Computed values

## orthorhombic intermetallic TaTiRu10 [Pmmm, #47]
SevenNet-0 (machine-learned potential) results
energy of formation: -0.1 eV per atom

## hexagonal Bi1 P2 Sc3 [P63/mmc, #194]
DFT (PBEsol) results
energy of formation: -1.3 eV per atom

## tetragonal intermetallic PtAl4Sn [P4/mmm, #123]
r2SCAN meta-GGA results
energy of formation: -0.4 eV per atom

## TmCd3 [Pm-3m]
SevenNet-l3i5 (machine-learned potential) results
energy of formation: -0.2 eV per atom

## orthorhombic Cd3 Ge1 S3 Te1 [Amm2, #38]
DFT-LDA results
remark: doubtful: it includes the strain energy of another functional's geometry
energy of formation: -0.4 eV per atom

## Ti3CrN2 [Imma]
DFT (PBEsol) results
energy of formation: -1.2 eV per atom

## tetragonal intermetallic NiPt5 [P4/mmm, #123]
MACE-MPA-0 (machine-learned potential) results
energy of formation: 0.0 eV per atom

## monoclinic Pt2 S3 Se5 W2 [Pm, #6]
SCAN results
remark: doubtful: it includes the strain energy of another functional's geometry
energy of formation: -0.5 eV per atom

## tetragonal In3 P1 Sb2 [P4/mmm, #123]
r2SCAN meta-GGA results
energy of formation: 0.2 eV per atom

## hexagonal Hf6NiAs2 (hafnium nickel arsenide) [P-62m, #189]
vdW-DF2 results
remark: doubtful: it includes the strain energy of another functional's geometry
energy of formation: -0.4 eV per atom

## cubic Dy6Al2O (dysprosium aluminum oxide) [Fm-3m, #225]
MACE-MPA-0 (machine-learned potential) results
energy of formation: -0.8 eV per atom

## tetragonal MnBeZn2S4 (manganese beryllium zinc sulfide) [I-42m, #121]
r2SCAN meta-GGA results
energy of formation: -1.1 eV per atom